## otherwise H-covered Si(001)-2×1, reaction Cl* + H* → HCl(g) (recombinative desorption) at the two atoms of one dimer (Si-Cl and Si-H), 2.36 nm² cell
HSE06-D3(BJ)//r2SCAN+rVV10 with a ωB97M-V cluster correction results
remark: not checked against measurements
reaction energy including product desorption: 3.12 eV

## surface reaction MoCl* + H* → Mo* + HCl* on the Si-terminated Mo3Si(110) surface
rev-vdW-DF2 results
remark: this method puts whole depositions too far uphill
reaction energy for separately adsorbed reactants and products: 1.78 eV

## SiH3CH3* -> SiH2CH3* + H* on RhSi(011) with the MnP structure, Si-terminated, in the b < a < c setting
r2SCAN+rVV10//rev-vdW-DF2 results
remark: not checked against measurements
reaction energy for separately adsorbed reactants and products: -1.18 eV

## Mo(OH)Cl3(ads) → MoCl3(ads) + OH(ads) on Mo(110)
r2SCAN+rVV10//rev-vdW-DF2 results
remark: this method puts whole depositions too far uphill
reaction energy for separately adsorbed reactants and products: 0.41 eV

## AlH(CH3)Cl* dissociation to Al(CH3)Cl* + H* on the CoAl(110) surface exposing both Al and Co
rev-vdW-DF2 results
remark: this method puts whole depositions too far uphill
reaction energy for separately adsorbed reactants and products: -0.15 eV

## *NH3 + *Br → *NH2 + *HBr on the mixed Al/Sc-terminated Al3Sc(111) surface
optB88-vdW//rev-vdW-DF2 results
remark: not checked against measurements
reaction energy for separately adsorbed reactants and products: 1.44 eV

## (100)-(2×1) Si0.5Ge0.5 with one Cl on each dimer atom, etch step (*Ge)(*Si)SiCl2 → the surface without it + SiCl2(g) (SiCl2 leaving; once the site has reacted with 1 HCl), 1.22 nm² cell
HSE06-D3(BJ)//r2SCAN+rVV10 with a ωB97M-V cluster correction results
remark: r2SCAN+rVV10 missed its lab check on desorption; includes the strain of a crowded layer; one random arrangement of the alloy
net reaction energy after product desorption: 3.02 eV

## surface reaction NH2N(ads) → NHN(ads) + H(ads) on the Mo/N-terminated (001) plane of β-Mo2N
r2SCAN+rVV10//rev-vdW-DF2 results
remark: not checked against measurements
reaction energy for separately adsorbed reactants and products: -0.70 eV

## the reaction CHOH* → COH* + H* on Si-terminated PtSi(011) (axes b < a < c)
optB88-vdW//rev-vdW-DF2 results
remark: not checked against measurements; the surface itself rearranges
reaction energy for separately adsorbed reactants and products: 0.36 eV

## bare W(110), reaction HfI4 → HfI3* + I* at a full inhibitor layer of pyridine (bound by pyridine → C5H4N* + ½ H2; 4.7 per nm²), less one molecule per cell,, 1.48 nm² cell
optB88-vdW//r2SCAN+rVV10 results
remark: not checked against measurements; the inhibitors move aside, over an unknown barrier
ΔE_r for forming the adsorbed products from the non-interacting reactants: -1.94 eV

## clean Ru(0001) surface, reaction Ti(NMe2)4 → Ti(NMe2)3* + NMe2* (Ti(NMe2)4 = tetrakis(dimethylamido)titanium) at a full inhibitor layer of acetylacetone (enol) (bound by Hacac → C5H7O2* + ½ H2; 2.5 per nm²), less one molecule per cell,, 1.57 nm² cell
optB88-vdW//r2SCAN+rVV10 results
remark: not checked against measurements; a product has no bond to the surface, and might desorb; the inhibitors move aside, over an unknown barrier
ΔE_r for forming the adsorbed products from the non-interacting reactants: 0.37 eV

## ring-opening step cyclo[CCHCHCHCH]* → CHCHCHCCH* on the Si-terminated NiSi2(111) surface
optB88-vdW//rev-vdW-DF2 results
remark: not checked against measurements
reaction energy for separately adsorbed reactants and products: 0.71 eV

## elementary step *TaBr → *Ta + *Br on the Al-terminated (110) surface of Al3Ta
optB88-vdW//rev-vdW-DF2 results
remark: this method puts whole depositions too far uphill
reaction energy for separately adsorbed reactants and products: 0.71 eV

## amorphous Al2O3 with 7.2 OH per nm², reaction Hthd → thd* + H* (by O-H scission; Hthd = 2,2,6,6-tetramethyl-3,5-heptanedione (enol)), 2.22 nm² cell
r2SCAN+rVV10 results
remark: not checked against measurements; one patch of a glass that a learned potential made; the slab has a lower form
ΔE_r for forming the adsorbed products from the non-interacting reactants: -0.69 eV

## the reaction CH3CHCH3* → CH3CCH3* + H* on Al-terminated γ-TiAl(110)
r2SCAN+rVV10//rev-vdW-DF2 results
remark: not checked against measurements; the slab's lower magnetic state isn't used
reaction energy for separately adsorbed reactants and products: 0.14 eV

## dissociation step *CCHCHCCCHC → *CHCHCCCHC + *C on the (211) facet of Ir
r2SCAN+rVV10//rev-vdW-DF2 results
remark: not checked against measurements
reaction energy for separately adsorbed reactants and products: -0.58 eV

## decomposition of adsorbed AlH(CH3)2I to adsorbed AlH(CH3)I and adsorbed CH3 on Al-terminated θ-CuAl2(001)
r2SCAN+rVV10//rev-vdW-DF2 results
remark: this method puts whole depositions too far uphill
reaction energy for separately adsorbed reactants and products: -0.22 eV

## organosilicate glass (SiCOH) with one methyl group to three Si (modelled as Si30C10O55H30), reaction Si-CH3 + HF → Si-F + CH4 of one molecule with one Si-CH3 bond, at one 1.83 Å bond picked as typical, with the attacked Si bonded to 3 O and 1 C, and the leaving C to 3 H and 1 Si at angles of 110°, 110° and 112° to the bond
PBE0-D3(BJ) on r2SCAN+rVV10 geometries results
remark: the same calculation in r2SCAN+rVV10 missed its lab check on reaction energies; the glass is a bond-switching model
final-state energy relative to the free reactant molecule and pristine glass (by-product in the gas phase, negative if exoergic): -1.36 eV

## cyclo[CH(SiH)CHCHCHCH]* → cyclo[CH(Si)CHCHCHCH]* + H* on the Si-terminated (10-12) surface of NbSi2
r2SCAN+rVV10//rev-vdW-DF2 results
remark: not checked against measurements
reaction energy for separately adsorbed reactants and products: -0.42 eV

## CH3C(CH2)CH3* dissociation to CH3C(CH2)CH2* + H* on the TiN(100) surface exposing both N and Ti
optB88-vdW//rev-vdW-DF2 results
remark: not checked against measurements
reaction energy for separately adsorbed reactants and products: 0.37 eV

## amorphous MoO3 with 4.1 OH per nm² (a model of molybdenum's native oxide), reaction O-[C6H11]* + MoCl5 → O-MoCl4* + [C6H11]Cl at a full inhibitor layer of 3-hexyne (bound by hexyne + H* → C6H11*; 2.7 per nm²), 1.46 nm² cell
HSE06-D3(BJ)//r2SCAN+rVV10 results
remark: not checked against measurements; one patch of a glass that a learned potential made
ΔE_r for forming the adsorbed products from the non-interacting reactants: -0.20 eV
overall reaction energy, separated reactants to separated products: 0.19 eV

## bare c(4×4)β-reconstructed AlAs(001) surface, reaction 2 As (top layer) → As2(g) + a dimer vacancy (desorption of a group V dimer) at the two atoms of one dimer (bare As and bare As), the dimer is the middle one of its block, 1.28 nm² cell
HSE06-D3(BJ)//r2SCAN+rVV10 results
remark: not checked against measurements; for the first to leave a perfect terrace
reaction energy including product desorption: 5.05 eV

## reaction CH3C(CH2)CH2* → tmm* + H* on Al-terminated RuAl(100), tmm: trimethylenemethane
rev-vdW-DF2 results
remark: not checked against measurements
reaction energy for separately adsorbed reactants and products: -0.06 eV

## reaction ZrI4* → ZrI3* + I* on Si-terminated ZrSi2(021) (axes c < a < b)
rev-vdW-DF2 results
remark: this method puts whole depositions too far uphill
reaction energy for separately adsorbed reactants and products: -0.94 eV

## SiO2 (amorphous), reaction Si-O + HBr → Si-Br + H-O of one molecule with one Si-O bond, at one 1.64 Å bond picked for a low transition state, with the attacked Si bonded to 4 O, and the leaving O to 2 Si at an angle of 128° to the bond
r2SCAN on r2SCAN+rVV10 geometries results
remark: the same calculation in r2SCAN+rVV10 missed its lab check on reaction energies; a learned potential made the glass
product-state energy with the free molecule plus empty glass as the zero of energy (negative = more stable): 0.32 eV

## the reaction Rh(CH2CHCH2)(CO)2* + H* → Rh(CO)2* + CH3CHCH2* on Al/Rh-terminated RhAl(110)
r2SCAN+rVV10//rev-vdW-DF2 results
remark: this method puts whole depositions too far uphill
reaction energy for separately adsorbed reactants and products: -0.12 eV

## reaction Ni(Me-amd)* → Ni* + Me-amd* on Al/Ni-terminated NiAl(110) precovered with 5.3 Al(CH3) per nm², 0.94 nm² cell, Me-amd: N,N'-dimethylacetamidinate
RPBE//rev-vdW-DF2 results
remark: this method puts whole depositions too far uphill; an adsorbed state may be short-lived
reaction energy for separately adsorbed reactants and products: -0.66 eV

## H-transfer step from adsorbed CH3CH2CH3 to the Rh(211) surface, CH3CH2CH3* → CH3CH2CH2* + H*
optB88-vdW//rev-vdW-DF2 results
remark: not checked against measurements
reaction energy for separately adsorbed reactants and products: -0.20 eV

## mono-Cl-terminated Ge(100)-(2×1) (one Cl bonded to each dimer atom), etch step (*Ge)GeCl3 + *Ge-Cl → *Ge-*Ge + GeCl4(g), where the two that stay were already bonded before the step (GeCl4 leaving, with a neighbour's Cl; once the site has reacted with 2 HCl), 1.28 nm² cell
HSE06-D3(BJ)//r2SCAN+rVV10 with a ωB97M-V cluster correction results
remark: not checked against measurements; includes the strain of a crowded layer
ΔE_rxn (to adsorbed products): 0.82 eV

## clean Cu(111) surface, reaction Hf(NMe2)4 → C8H23HfN4* + H* (by C-H scission; Hf(NMe2)4 = tetrakis(dimethylamido)hafnium) at a full inhibitor layer of methanethiol (bound by MeSH → CH3S* + ½ H2; 6.1 per nm²), less one molecule per cell,, 1.48 nm² cell
r2SCAN+rVV10 results
remark: not checked against measurements; a product has no bond to the surface, and might desorb; the inhibitors move aside, over an unknown barrier
ΔE_r for forming the adsorbed products from the non-interacting reactants: -0.03 eV

## decomposition of surface-bound SiHF3 to SiF3* and H* on Ru/Si-terminated CsCl-type RuSi (110)
RPBE//rev-vdW-DF2 results
remark: not checked against measurements; a pose with a barely broken bond is lower
reaction energy for separately adsorbed reactants and products: -0.64 eV

## CH3C(CH2)NCHCNC* decomposition to CH3C(CH2)NCHC* + CN* on an Ni-terminated δ-Ni2Si(100) slab with axes labelled so that b < a < c
r2SCAN+rVV10//rev-vdW-DF2 results
remark: not checked against measurements; the surface itself rearranges
reaction energy for separately adsorbed reactants and products: -0.53 eV